Formula	Symmetry	Case	Method	Result	expt.
AuSn	R-3m, No. 166	-	GGA-PBEsol	bulk modulus B 71 GPa	-
Cs2TlNiF6	Fm-3m, No. 225	-	PET-OMat-S (machine-learned potential)	minimum optical phonon frequency ω_min at the Γ point (imaginary modes negative) 65.87 cm^-1	-
hexagonal Mg2Ni	-	(11-20)-plane biaxial strain: +1%	GGA-PBEsol	calculated band gap 0.00 eV	-
Mo3Ag	Pm-3n	-	GGA-PBEsol	N(EF) 0.680 states/eV per atom	-
SiGe	P-6m2	-	PBEsol0	calculated minimum direct energy gap 1.799 eV	-
wurtzite BP	-	-	DFT-LDA	elastic Debye temperature θD 1081 K	BP (F-43m): Debye temperature 982 K
Ga4PN3	P-43m	at 15 GPa	PBE+D3(BJ)	V/N 12.5 Å³/atom	-
β-tin Si	I4_1/amd, No. 141	(001)-plane biaxial strain: +1%	GGA-PBEsol	minimum optical phonon frequency ω_min at the Γ point (imaginary modes negative) 119.8 cm^-1	-